compound; symmetry; case; functional; volume [Å³/atom]
Ba₂MgTeO₆; Fm-3m; -; r2SCAN; 13.4
Ti₂GaGe₃; Amm2; +1.6% equibiaxial strain in (001); HSE06; 16.1